Calculated properties

1. Mg14CoBi (P-6m2, No. 187): r2SCAN meta-GGA volume 21.9 Å^3/atom
2. Hf3ZnAl3 (C2/m, No. 12): r2SCAN meta-GGA electric field gradient (EFG) V_zz at zinc nuclei -4.75 ×10²¹ V/m², asymmetry parameter of the electric field gradient at Zn 0.34, Zn quadrupolar coupling magnitude 14.0 MHz, highest-frequency Zn NQR line 4.11 MHz
3. FeInIrO6 (P-31c, No. 163): r²SCAN+U B/G 2.30, P-wave velocity V_P 6.10 km s⁻¹, transverse speed of sound 3.20 km s⁻¹, Debye velocity 3.58 km s⁻¹, Debye temperature 476 K, κ_ph,min 1.4 W m-1 K-1
4. Cs2PtTeSe (Imm2, No. 44): r²SCAN+rVV10 shifted to the HSE06 gap n_a(589 nm) 3.18, refractive index n along [010] at λ = 589 nm 2.24, refractive index along the c axis at 589 nm 2.67